Crystal; Symmetry; System; Theory; Substitution energy E_sub [eV]
wurtsalt ZnZrN2; P3m1; P substituting for N (6-fold site), 1 in 18; PET-OMat-S+D3(BJ) (machine-learned potential); 1.30